DFT results

According to HSE06, the (010) Mg2B surface [C2/m] (9.4 Å film) has a work function Φ of 3.76 eV.

At the HSE06 level, the (010) Fe3B surface [Pnma] (9.8 Å film) (remark: doubtful) shows a work function Φ of 3.54 eV.

According to r2SCAN+D3(BJ)-ATM, the (010) Ba2Cu2BiS5 surface [C2/m] (8.1 Å film) has a work function Φ of 4.58 eV.

According to r2SCAN+SOC, the (101) HfTi2Si2 surface [P4/mbm] (7.5 Å film) has a work function Φ of 3.76 eV.

At the HSE06 level, the (100) surface of CoPdNi [C2/m] (5.3 Å film) (remark: doubtful) shows a work function Φ of 4.24 eV.

According to PBEsol, the (100) Pb2FeTaO6 surface [I4/m] (8.4 Å film) (remark: not the ground state) has a work function Φ of 4.87 eV.

According to PBEsol, an atomically thin sheet of NbW4S5Se5 (remark: doubtful) has a work function Φ of 5.54 eV.

At the PBEsol level, the (110) YbPdBi surface [F-43m] (9.4 Å film) shows a work function Φ of 3.77 eV.

At the HISS level, the (11-20) surface of MgCo4Ga3 [R-3m] (6.1 Å film) (remark: doubtful) shows a work function Φ of 4.09 eV.

According to r2SCAN+SOC, the (100) Y4SiSe3 surface [I4/mmm] (8.6 Å film) has a work function Φ of 2.82 eV.

According to MS0, a (001)-oriented film of Ba3Pd3Cu (about 15 Å thick (on the ordered crystal's own axes)) has a work function Φ of 2.44 eV.

At the r2SCAN+SOC level, the (100) NbWMo2 surface [Immm] (11.1 Å film) shows a work function Φ of 4.03 eV.

According to HSE12s, the (110) RhNi4 surface [I4/mmm] (5.4 Å film) (remark: doubtful: the run may have ended in a false, metastable or unconverged electronic or spin state) has a work function Φ of 4.22 eV.

At the HSE06 level, the (100) ScZn2Ga2 surface [I4/mmm] (7.8 Å film) shows a work function Φ of 4.26 eV.

According to LDA, the (010) Sc6SiSe5 surface [C2/m] (5.7 Å film) has a work function Φ of 3.20 eV.

According to HSE06, the (11-20) Ni2Ag2In5Bi surface [P3m1] (4.5 Å film) has a work function Φ of 4.03 eV.

According to PBEsol, the (100) EuIr2Si2 surface [I4/mmm] (4.1 Å film) has a work function Φ of 4.27 eV.

According to WC, a (110)-oriented film of Sc2ZnGa (about 9 Å thick, with Au for the outermost Ga) has a work function Φ of 3.81 eV.

At the BEEF-vdW level, the (001) ScIrGa2 surface [P21/m] (4.8 Å film) shows a work function Φ of 4.18 eV.

At the HISS level, the (100) surface of SrPdMnGe2 [I-4m2] (6.4 Å film) shows a work function Φ of 3.60 eV.

At the EV93 level, the (110) BaAu2 surface [I41/amd] (7.8 Å film) shows a work function Φ of 2.31 eV.

According to HSE06, the (100) HfNb2B4 surface [Immm] (7.9 Å film) has a work function Φ of 4.05 eV.

According to optB88-vdW, an atomically thin sheet of Zr3TaSe8 [C2/m] (2 layers) has a work function Φ of 5.30 eV.

According to PBEsol, the (110) surface of TaCuZn2 [P4/mmm] (5.9 Å film) has a work function Φ of 4.37 eV.

According to r2SCAN+D3(BJ)-ATM, the (11-20) Cu6Al surface [R-3m] (5.2 Å film) (remark: doubtful) has a work function Φ of 4.30 eV.

According to HSE06, a (110) film of Pd2AgSb (about 9 Å thick (on the ordered crystal's own axes), with Cu for the outermost Ag) has a work function Φ of 4.72 eV.

At the r²SCAN level, the (110) YbAu2 surface [I4/mmm] (10.3 Å film) shows a work function Φ of 3.46 eV.

At the PBEsol level, the (100) MoCr3Rh4 surface [I4/mmm] (9.3 Å film) (remark: not the ground state; doubtful) shows a work function Φ of 4.68 eV.

At the HSE06 level, the (10-10) Cr2Al surface [P-3m1] (3.5 Å film) shows a work function Φ of 3.78 eV.

According to GAM, the (001) surface of Sr3AgIn [Cmcm] (5.6 Å film) has a work function Φ of 2.67 eV.

At the WC level, the (001) Rb surface [I4/mmm] (10.7 Å film) shows a work function Φ of 0.73 eV. In the lab, Rb (phase not stated) shows a work function of 2.16 eV (relatively uncertain value, photoemission).

At the r²SCAN level, the (11-20) Ba2PtSi surface [R3m] (6.5 Å film) shows a work function Φ of 2.46 eV.